Calculations on monoclinic Cd2MgCaSe4 [No. 10] with mTASK yield an electron effective mass of 0.28 m0.
With PBEsol, we obtain for rhombohedral In5AlP6 [No. 146] an electron effective mass of 0.08 m0.
Calculations on K2Li2SeTe [P4mm] with HSE06 yield an electron effective mass of 0.28 m0.
Calculations on monoclinic BeCdHgS3 [No. 8] with PBEsol yield an electron effective mass of 0.15 m0.
Calculations on HfTiS4 [Pmn21] with HSE06 yield an electron effective mass of 0.67 m0.
Calculations on monoclinic ordered Mg0.25Zn0.5Cd0.25S0.5Se0.5 [No. 6] with PBEsol yield an electron effective mass of 0.14 m0.
With HISS, we obtain for NaLi3Be2Te2S2 [Cm] an electron effective mass of 0.50 m0.
With r2SCAN, we obtain for monoclinic K2HfCl2I4 [No. 12] (remark: doubtful) an electron effective mass of 1.22 m0.
Calculations on tetragonal MgAg2GeSe4 [No. 82] with PBEsol yield an electron effective mass of 0.07 m0.
Calculations on LiNbPtZn [F-43m] with PBEsol yield an electron effective mass of 0.21 m0.
With r2SCAN, we obtain for monoclinic Bi2GaO4F [No. 12] an electron effective mass of 0.47 m0.
With r²SCAN+SOC, we obtain for LiAgGa2Te4 [I-4] an electron effective mass of 0.15 m0.